DFT results

We ran RPA@r²SCAN on hexagonal Cr$_2$AlB (chromium aluminum boride) (P6$_3$/mmc, no. 194) and found that its formation enthalpy is -0.12 eV atom⁻¹.
We ran r2SCAN meta-GGA on cubic Sc$_3$InO (scandium indium oxide) (Pm$\bar{3}$m, no. 221) and found that its formation enthalpy is -1.64 eV atom⁻¹.